CoSi (cobalt monosilicide) [Pnma], +2.4% (001) biaxial strain, out-of-plane dimension fixed; SG4; DOS within ~0.2 eV of EF: 0.701 states/eV per atom; strain energy: 18.54 meV per atom; average in-plane normal stress (+ tensile, − compressive): 10.47 GPa
BaLaZn2Si2 [P-3m1], (0001) in-plane biaxial strain of +2%; MS1; DOS within ~0.2 eV of EF: 0.519 states/eV per atom
rutile ruthenium(IV) oxide, +1.12% [100]/[001] shear strain; DFT (PBEsol); DOS within ~0.2 eV of EF: 0.585 states/eV per atom; Drude plasma energy ħω_p averaged over directions: 3.639 eV; (ρλ)_avg over directions: 11.70 10⁻¹⁶ Ω m²; strain energy: 0.462 meV per atom; τ_shear: 1.291 GPa [experiment: unstrained RuO2 (P42/mnm): plasma energy 5.22 eV (Drude term of Drude-Lorentz fit, bulk)]
La6Ga2NO [Fm-3m]; r2SCAN meta-GGA (remark: doubtful); DOS within ~0.2 eV of EF: 0.473 states/eV per atom
GaAl2As3 [Immm]; r2SCAN meta-GGA; DOS within ~0.2 eV of EF: 0.448 states/eV per atom
YCu5 [F-43m]; SOGGA; DOS within ~0.2 eV of EF: 0.553 states/eV per atom
GaAuBi2 [R3m], at 3 GPa; r2SCAN+D4; DOS within ~0.2 eV of EF: 0.444 states/eV per atom; average Fermi velocity: 6.862 10⁵ m/s
Al4N3P [P3m1], at 12 GPa; DFT (PBEsol); DOS within ~0.2 eV of EF: 0.117 states/eV per atom
Al3Ga2N4As [R3m]; HSE12s; DOS within ~0.2 eV of EF: 0.091 states/eV per atom
Zr3ScCd4 [I4mm], on the lattice of Zr3ScAu4; r2SCAN+SOC; DOS within ~0.2 eV of EF: 0.510 states/eV per atom
TaPtGe [P21/m]; LDA+SOC; DOS within ~0.2 eV of EF: 0.382 states/eV per atom
IrIn6 [P4/mmm], (110) in-plane biaxial strain of +1.5%; r2SCAN meta-GGA (remark: doubtful); DOS within ~0.2 eV of EF: 0.457 states/eV per atom
Ni5Al [Cmmm]; DFT (PBEsol); DOS within ~0.2 eV of EF: 1.141 states/eV per atom; spin polarization near the Fermi level: -42.38 %; maximum atom-resolved spin moment: 0.285 Bohr magnetons
Zr3FeRh2 [P4/mmm]; r2SCAN meta-GGA; DOS within ~0.2 eV of EF: 0.737 states/eV per atom; spin polarization near the Fermi level: 18.61 %; maximum atom-resolved spin moment: 1.898 Bohr magnetons
Fe2PtPd [P4/mmm], (001) in-plane biaxial strain of +2.4%; HSE06 hybrid DFT; DOS within ~0.2 eV of EF: 0.355 states/eV per atom; spin polarization near the Fermi level: -55.03 %; maximum atom-resolved spin moment: 3.553 Bohr magnetons; strain energy: 3.485 meV per atom; average in-plane normal stress (+ tensile, − compressive): 2.322 GPa
TaW2ReP4 [C2]; revTPSS; DOS within ~0.2 eV of EF: 0.422 states/eV per atom